Simulation summary

## Zr4NbZn5(110) surface (P4/mmm, no. 123), 4.8 Å thick
HSEsol results
remark: doubtful: it includes the strain energy of another functional's geometry
surface energy per unit area: 1.9 J/m²